1. clean Si(001)-2×1, band of the scissor of GeH2 bonded to Ge and Si (mixed with the scissor of GeH2 bonded to Ge; one mode per cell) at the reacting site after the step Ge2H6(g) → Ge2H5* + H* (at neighbouring atoms of two dimers in one row (bare Si and bare Si)), 2.4 nm² cell: GGA-PBEsol (remark: the product may have lower forms) harmonic vibrational frequency 805 1/cm
2. a-SiO$_2$ terminated by OH at an areal density of 4.1 nm⁻², band of the rock of SiH3 bonded to O (2 modes per cell) at the reacting site before the step O-H* + O-SiH3* → (O)2SiH2* + H2 (earlier: SiH3(NiPr2) binds at O-H and loses NiPr2 as HNiPr2), 1.5 nm² cell: rev-vdW-DF2 (remark: such values missed their lab check in r2SCAN+rVV10; one small patch, and a learned potential made the glass; less sure, as it couples to atoms that were held) intensity-weighted centroid of the harmonic frequencies 714 1/cm
3. hydroxylated α-Al$_2$O$_3$(0001) surface with 15.3 bridging OH groups per nm², gain peak (mostly the O-H stretch of hydrogen-bonded OH bonded to two Al and Mo; the lower in wavenumber of 2 such) in the infrared difference spectrum (after less before, reacting groups only, field normal to the surface, 20 cm-1 line width) of the step O-H* + MoOCl4 → O-MoOCl3* + HCl, 1.4 nm² cell: r2SCAN+rVV10 (remark: such values missed their lab check in r2SCAN+rVV10; the product may have lower forms) harmonic vibrational frequency 3439 1/cm
4. hydroxylated monoclinic HfO$_2$($\bar{1}$11) with terminal and bridging OH densities of 2.3 and 2.3 nm⁻² respectively, band of the O-H stretch of OH bonded to Hf (one mode per cell) at the reacting site before the step O-H* + SiMe3(NMe2) → O-SiMe3* + HNMe2, 1.3 nm² cell: GGA-PBEsol (remark: such values missed their lab check in r2SCAN+rVV10) harmonic vibrational frequency 3704 1/cm
5. β-Si$_3$N$_4$(0001) with surface densities of 6.0 nm⁻² for NH$_2$ and 6.0 nm⁻² for NH, band of the N-H stretch of weakly hydrogen-bonded NH bonded to two Si (2 modes per cell) at the reacting site before the step N-H* + MoF6 → N-MoF5* + HF, 1.5 nm² cell: r2SCAN+rVV10 (remark: such values missed their lab check in r2SCAN+rVV10) intensity-weighted centroid of the harmonic frequencies 3393 1/cm, ν̃_harm with H replaced by ²H 2479 1/cm
6. beta-gallium oxide (C2/m, no. 12), C at an interstitial site (C$_{i}$), charge 0, at a 3-fold site of O, C1 symmetry, local vibrational mode: the highest of 2, mainly a stretch of O-C: RPBE at r2SCAN's lattice (remark: its lab check passed, but had no case like this) harmonic frequency 1509 1/cm
7. 4H-silicon carbide, B–C defect pair (B$_{Si}$–C$_{i}$), 4H polytype, charge -1, Cs symmetry, local vibrational mode: the highest of 3, shared by the defect's B and C: r²SCAN harmonic frequency 1309 1/cm, harmonic frequency with ¹³C substituted for ¹²C at the defect C atom 1284 1/cm, harmonic LVM frequency for ¹⁰B instead of ¹¹B at the defect B site 1341 1/cm
8. gallium nitride (GaN), vacancy–H defect pair (V$_{Ga}$–H$_{i}$), charge -2, Cs symmetry, local vibrational mode: the 2nd highest of 4, a bend or wag of H across its bond to N: RPBE at r2SCAN's lattice harmonic frequency 1020 1/cm
9. gallium arsenide (GaAs), As–O defect pair (As$_{Ga}$–O$_{As}$), charge -1, Cs symmetry, local vibrational mode: the 2nd highest of 2: r²SCAN (remark: may depend on the cell's size and k-points) harmonic frequency 361 1/cm, harmonic wavenumber after ¹⁶O → ¹⁸O isotopic substitution of the defect's oxygen 349 1/cm